Calculated properties

Calculations on the reaction HfCpCl3 → Hf(C5H5)Cl2* + Cl* (HfCpCl3 = trichloro(cyclopentadienyl)hafnium) on bare TiN(100) (1.16 nm² cell) with RPBE//r2SCAN+rVV10 (remark: r2SCAN+rVV10 missed its lab check on barriers) yield an activation barrier (from the adsorbed state) of 0.44 eV and a transition-state energy (relative to the separated reactants) of 0.29 eV.
With HSE06-D3(BJ)//r2SCAN+rVV10, we obtain for the reaction O-H* + Zr(NEtMe)4 → O-Zr(NEtMe)3* + HNEtMe (first ligand exchange) on hydroxylated monoclinic ZrO2(001), with 7.5 bridging OH per nm² (1.07 nm² cell) (remark: r2SCAN+rVV10 missed its lab check on barriers; crowded by its periodic images) an activation barrier (from the adsorbed state) of 0.06 eV, a transition-state energy (relative to the separated reactants) of -2.47 eV and a reverse barrier (from the adsorbed products) of 0.29 eV.
With rev-vdW-DF2//r2SCAN+rVV10, we obtain for the ligand transfer F* + Sn(acac)2 → acac* + SnF(acac), which hands acac to a top Al atom (originally bonded to 2 O and 2 F) on amorphous Al2O3 with 7.2 F per nm² (1.11 nm² cell) (remark: r2SCAN+rVV10 missed its lab check on barriers; a higher saddle may lie on the way; one patch of a glass that a learned potential made; the surface is metastable, as it has a lower form) an activation barrier (from the adsorbed state) of 0.73 eV, a transition-state energy (relative to the separated reactants) of -1.22 eV, a reverse barrier (from the adsorbed products) of 0.74 eV and an overall barrier (largest rise from any state to a later one, desorption included) of 1.26 eV.
Calculations on the etch step *SnF + HF(g) → *SnF-F + H (on 1 O) (HF splitting its H-F bond) on fluorinated rutile SnO2(110), with 4.7 terminal F and 4.7 bridging F per nm² (supercell cross-section 1.29 nm²) with rev-vdW-DF2//r2SCAN+rVV10 (remark: not checked against measurements; sensitive to the slab's thickness) yield an activation barrier (from the adsorbed state) of 1.55 eV, a transition-state energy (relative to the separated reactants) of 1.20 eV and a reverse barrier of 0.05 eV.
With RPBE//r2SCAN+rVV10, we obtain for the etch step *AlF2 + *F → AlF3(g) (the Al is an adatom, and takes F from the terrace) on NiAl(110) with 9.7 F per nm² on its terrace (0.92 nm^2 surface supercell) (remark: not checked against measurements; other bonds change too) an activation barrier (from the start of the path) of 0.09 eV, a reverse barrier (from the adsorbed products) of 0.24 eV and an overall barrier (largest rise from any state to a later one, desorption included) of 0.99 eV.
Calculations on the reaction GeH4(g) → GeH3* + H* (dissociative adsorption) at the two atoms of the upper terrace's last dimer (bare Si and bare Si) on otherwise H-covered Si(001)-2×1 with rebonded SB steps (4.73 nm² cell) with RPBE//r2SCAN+rVV10 (remark: r2SCAN+rVV10 missed its lab check on barriers) yield an activation barrier (from the adsorbed state) of 0.28 eV, a transition-state energy (relative to the separated reactants) of 0.34 eV, a reverse barrier of 2.26 eV and an overall barrier (largest rise from any state to a later one) of 0.34 eV.
With rev-vdW-DF2//r2SCAN+rVV10, we obtain for the etch step (*O)SiF3 + CH3F(g) → *OCH3 + SiF4(g) (CH3F breaking the last Si-O back bond; once the site has reacted with 2 HF) on α-cristobalite SiO2(101) with 4.9 single silanols per nm² (1.63 nm² cell) (remark: r2SCAN+rVV10 missed its lab check on barriers; a higher saddle may lie on the way; the saddle covers only a later part of the step) an activation barrier (from the adsorbed state) of 2.49 eV and a transition-state energy (relative to the separated reactants) of 2.15 eV.
With PBE0-D3(BJ) on r2SCAN+rVV10 geometries, we obtain for the reaction Si-O + NH3 → Si-NH2 + H-O of one molecule with one Si-O bond in a-SiO_x with x = 1.75 (simulation cell: Si₄₀O₇₀) (for the bond with the lowest-energy transition state found) (remark: barely checked against measurements; the glass is a bond-switching model; probably about 0.2 eV too low, to judge by coupled cluster on molecules) an activation barrier (from the molecule's lowest state beside the bond) of 1.00 eV.
With ωB97M-V//r2SCAN+rVV10, we obtain for the reaction O-H* + Ru(dmpd)2 → O-Ru(dmpd)* + Hdmpd (Ru(dmpd)2 = bis(2,4-dimethylpentadienyl)ruthenium) on β-Si₃N₄(0001) surface with OH and NH densities of 6.0 and 6.0 nm⁻², respectively (simulation cell cross-section 1.50 nm²) (remark: r2SCAN+rVV10 missed its lab check on barriers; a lower path may exist; the saddle may be that of another motion; the slab has a lower form) an activation barrier (from the adsorbed state) of 1.16 eV and a transition-state energy (relative to the separated reactants) of 0.16 eV.
With RPBE//r2SCAN+rVV10, we obtain for the etch step (*Si)2(*SiH)Ge(OH) + H2O(g) + H2O(g) → (*Si)(*SiH)Ge(OH)2 + *SiH + H2O(g) (H2O breaking the Ge-Si back bond, with a second H2O as the proton's relay) on (2×1) Si₀.₅Ge₀.₅(100) with one hydrogen atom chemisorbed on each atom of the surface dimers (reacting Ge: initial d(Ge-O) = 1.81 Å, d(Ge-Si) = 2.40, 2.41, 2.46 Å, 2.41 Å bond broken, 1.22 nm² supercell) (remark: r2SCAN+rVV10 missed its lab check on barriers; one random arrangement of the alloy) an activation barrier (from the adsorbed state) of 2.09 eV, a transition-state energy (relative to the separated reactants) of 2.02 eV and a reverse barrier (from the adsorbed products) of 1.26 eV.
With rev-vdW-DF2//r2SCAN+rVV10, we obtain for the reaction OH* + aniline → NHPh* + H2O on hydroxylated h-La₂O₃(0001) with 10.0 OH nm⁻² (simulation cell cross-section 1.20 nm²) (remark: r2SCAN+rVV10 missed its lab check on barriers; includes a rearrangement of the surface; the slab has a lower form; the surface has many forms, and lower ones may exist) an activation barrier (from the adsorbed state) of 0.34 eV.
With r2SCAN+rVV10, we obtain for the reaction NH3(g) + CH3* → NH2* + CH4(g) (exchange with a surface group; the molecule's H atom bonds to the surface group's C atom, and the rest of the molecule stays on the surface) at a surface In atom next to Ga on GaN(0001) with co-adsorbed H on surrounding sites (0.75 ML H coverage, H on an adjacent Ga, 1.05 nm² surface cell) (remark: not checked against measurements) an activation barrier (from the adsorbed state) of 1.46 eV, a transition-state energy (relative to the separated reactants) of -0.46 eV and a reverse barrier (from the adsorbed products) of 0.80 eV.
With r2SCAN+rVV10, we obtain for the reaction N-AlCl2* + N2H4 → N-AlCl(NHNH2)* + HCl (co-reactant's ligand exchange; following N-H* + AlCl3 → N-AlCl2* + HCl; the grafted Al is bonded to one N and two NH2 of the surface) on AlN(101̄0) with NH₂ on every surface Al and H on every surface N, one per atom (periodic surface cell, 0.93 nm²) (remark: this method missed its lab check on barriers; a higher saddle may lie on the way) an activation barrier (from the adsorbed state) of 0.87 eV, a transition-state energy (relative to the separated reactants) of 0.19 eV, a reverse barrier (from an intermediate) of 0.71 eV and an overall barrier (largest rise from any state to a later one, desorption included) of 1.96 eV.
With rev-vdW-DF2//r2SCAN+rVV10, we obtain for the reaction Hhfac → hfac* + H* (by O-H scission; Hhfac = hexafluoroacetylacetone (enol)) on clean W(110) surface (simulation cell cross-section 1.13 nm²) (remark: r2SCAN+rVV10 missed its lab check on barriers) an activation barrier (from the adsorbed state) of 0.89 eV and a transition-state energy (relative to the separated reactants) of -2.30 eV.
Calculations on the ligand transfer F* + Si(CH3)4 → CH3* + SiF(CH3)3, which hands CH3 to a top Y atom (originally bonded to 3 O and 3 F) on fluorinated bixbyite Y2O3(111), with 3.1 F per nm² (1.94 nm² cell) with rev-vdW-DF2//r2SCAN+rVV10 (remark: r2SCAN+rVV10 missed its lab check on barriers) yield an activation barrier (from the adsorbed state) of 2.88 eV, a transition-state energy (relative to the separated reactants) of 2.50 eV, a reverse barrier (from the adsorbed products) of 2.01 eV and an overall barrier (largest rise from any state to a later one, desorption included) of 2.88 eV.
With rev-vdW-DF2//r2SCAN+rVV10, we obtain for the reaction CH3* + H* → CH4(g) (recombinative desorption) at two neighbouring top atoms (Ga-CH3 and Ga-H) on otherwise hydrogen-covered (0001) face of GaN subjected to +3.0% strain parallel to the surface (H-covered to 0.75 monolayer, 1.11 nm² periodic surface cell) (remark: r2SCAN+rVV10 missed its lab check on barriers) an activation barrier of 2.31 eV and a reverse barrier (from the adsorbed products) of 0.78 eV.
With rev-vdW-DF2//r2SCAN+rVV10, we obtain for the reaction HfCpCl3 → Hf(C5H5)Cl2* + Cl* (HfCpCl3 = trichloro(cyclopentadienyl)hafnium) on bare Cu(111) (0.88 nm² cell) (remark: r2SCAN+rVV10 missed its lab check on barriers) an activation barrier (from the adsorbed state) of 0.09 eV and a transition-state energy (relative to the separated reactants) of -0.57 eV.
Calculations on the reaction HfCp2Cl2 → HfC10H10Cl* + Cl* (HfCp2Cl2 = dichlorobis(cyclopentadienyl)hafnium) on amorphous HfO2 with 6.7 OH per nm² (1.19 nm² cell) with optB88-vdW//r2SCAN+rVV10 (remark: r2SCAN+rVV10 missed its lab check on barriers; one patch of a glass that a learned potential made; the saddle covers only part of the step) yield an activation barrier (from the adsorbed state) of 1.18 eV and a transition-state energy (relative to the separated reactants) of -0.32 eV.
With rev-vdW-DF2//r2SCAN+rVV10, we obtain for the ligand transfer F* + AlCl(CH3)2 → CH3* + AlFCl(CH3), which hands CH3 to the added Al atom (originally bonded to 5 F) on α-AlF₃ (011̄2) surface with one additional AlF₃ unit on it (1.92 nm^2 surface supercell) (remark: r2SCAN+rVV10 missed its lab check on barriers; a higher saddle may lie on the way; the barrier may be largely the molecule's release from another site) an activation barrier (from the adsorbed state) of 1.81 eV, a transition-state energy (relative to the separated reactants) of -0.15 eV, a reverse barrier (from the adsorbed products) of 0.25 eV and an overall barrier (largest rise from any state to a later one, desorption included) of 1.81 eV.
Calculations on the reaction O-H* + Ru(EtCp)2 → O-Ru(EtCp)* + EtCpH (Ru(EtCp)2 = bis(ethylcyclopentadienyl)ruthenium) on amorphous TiO2 with 4.1 OH per nm² (1.46 nm² cell) with r2SCAN+rVV10 (remark: this method missed its lab check on barriers; one patch of a glass that a learned potential made) yield an activation barrier (from the adsorbed state) of 1.66 eV and a transition-state energy (relative to the separated reactants) of 0.40 eV.
Calculations on the etch step (*N)(*O)2Si(NH2) + HF(g) + H2O(g) → (*N)(*O)2SiF + H2O(g) + NH3(g) (HF replacing NH2, with H2O as the proton's relay) on amorphous Si2N2O with 1.7 NH2, 3.4 OH and 3.4 NH per nm² (at the Si that starts bonded to O at 1.63, O at 1.64, N at 1.71 and N at 1.72 Å, whose 1.71 Å bond breaks, 1.18 nm² cell) with rev-vdW-DF2//r2SCAN+rVV10 (remark: r2SCAN+rVV10 missed its lab check on barriers; its edge-sharing tetrahedra may be unusually reactive; one patch of a glass that a learned potential made; one site of one small amorphous model; the surface is metastable, as it has a lower form) yield an activation barrier (from the adsorbed state) of 0.40 eV, a transition-state energy (relative to the separated reactants) of -0.98 eV, a reverse barrier (from the adsorbed products) of 1.04 eV and an overall barrier (largest rise from any state to a later one, desorption included) of 1.19 eV.
Calculations on the reaction O-H* + hexyne → O-(hexyne·H)* (hexyne = 3-hexyne) on amorphous MoO₃ with 4.1 OH/nm² (model of the native oxide on Mo) (simulation cell cross-section 1.46 nm²) with optB88-vdW//r2SCAN+rVV10 (remark: r2SCAN+rVV10 missed its lab check on barriers; one patch of a glass that a learned potential made) yield an activation barrier (from the adsorbed state) of 0.66 eV and a transition-state energy (relative to the separated reactants) of -0.05 eV.
With HSE06-D3(BJ)//r2SCAN+rVV10 with a CCSD(T) cluster correction, we obtain for the reaction Cl* + H* → HCl(g) (recombinative desorption) at the two atoms of one dimer (Si-Cl and Si-H) on Si(001)-(2×1):H with one C atom in the nearest like top-layer position not directly bonded to the reaction site, which is itself not part of the H coverage (periodic surface cell, 2.36 nm²) (remark: r2SCAN+rVV10 missed its lab check on barriers; the saddle may be that of another motion) an activation barrier of 2.78 eV, a reverse barrier (from the adsorbed products) of 0.02 eV and an overall barrier (largest rise from any state to a later one, desorption included) of 2.93 eV.
Calculations on the reaction SiH2* → SiH* + H* (decomposition of an adsorbed fragment; the group's H moves to a surface Ge atom that is two bonds from its site) bridging the two atoms of one dimer (Ge and Sn) on otherwise clean germanium (001)-(2×1) surface (periodic surface cell, 2.56 nm²) with HSE06-D3(BJ)//r2SCAN+rVV10 (remark: r2SCAN+rVV10 missed its lab check on barriers; the surface rearranged as it relaxed) yield an activation barrier (from the start of the path) of 1.26 eV, a reverse barrier of 0.77 eV and an overall barrier (largest rise from any state to a later one) of 1.30 eV.
Calculations on the etch step (*Ge)(*GeH)GeF2 + HF(g) → (*Ge)GeF3 + *GeH2 (HF breaking the Ge-Ge chain bond; once the site has reacted with 1 HF) on hydrogen-terminated germanium (110) with one Ge-H bond per top-layer atom (supercell cross-section 1.36 nm²) with RPBE//r2SCAN+rVV10 (remark: r2SCAN+rVV10 missed its lab check on barriers) yield an activation barrier (from the adsorbed state) of 1.69 eV, a transition-state energy (relative to the separated reactants) of 1.53 eV and a reverse barrier of 0.92 eV.
With r2SCAN+rVV10, we obtain for the reaction O-H* + ZnCl2 → O-ZnCl* + HCl (first ligand exchange) on OH-terminated β-Ga₂O₃(010) with 5.8 terminal OH/nm² plus 5.8 bridging OH/nm² (periodic surface cell, 1.37 nm²) (remark: this method missed its lab check on barriers; a higher saddle may lie on the way; a lower path may exist; the saddle covers only a later part of the step) an activation barrier (from the start of the path) of 1.14 eV, a transition-state energy (relative to the separated reactants) of -0.72 eV and a reverse barrier (from the adsorbed products) of 0.59 eV.
Calculations on the reaction SiMe3(OMe) → SiMe3* + OMe* (SiMe3(OMe) = methoxytrimethylsilane) on clean Mo(110) surface (simulation cell cross-section 1.12 nm²) with optB88-vdW//r2SCAN+rVV10 (remark: r2SCAN+rVV10 missed its lab check on barriers) yield an activation barrier (from the adsorbed state) of 0.54 eV and a transition-state energy (relative to the separated reactants) of -0.37 eV.
Calculations on the reaction MoO2Cl2 → MoO2Cl* + Cl* on clean Pt(111) surface (simulation cell cross-section 1.07 nm²) with r2SCAN+rVV10 (remark: this method missed its lab check on barriers; a higher saddle may lie on the way; a lower path may exist; its electronic state is in doubt; the adsorbed molecule has a nearly broken bond) yield an activation barrier (from the adsorbed state) of 0.12 eV.
With rev-vdW-DF2 on r2SCAN+rVV10 geometries, we obtain for the reaction Mg-O + H2O → Mg-OH + H-O of one molecule with one Mg-O bond in a-MgSiO₃ (one typical site: 1.99 Å bond, attacked Mg with 5 O neighbors, leaving O with 1 Si and 2 Mg neighbors, angles to the bond 121° and 145°) (remark: barely checked against measurements; a learned potential made the glass; other bonds change too; probably about 0.2 eV too low, to judge by coupled cluster on molecules; the search is unsure in glasses with a metal; includes the molecule's move from another atom, where it may react more easily; the attacked bond doesn't fully break; the product is barely a minimum) an activation barrier (from the molecule's lowest state beside the bond) of 0.88 eV.